[rSCAN] GaAl2In3N6 (space group P31m, #157) (remark: doubtful: it includes the strain energy of another functional's geometry): energy of mixing ΔE_mix (reference states: InGaN2 and InAlN2, both in space group P3m1) = -1.623 meV per atom
[MS2] GaAl2NP2(11-20) slab (space group P3m1, #156), 7.3 Å thick: E_vac − E_VBM = 5.86 eV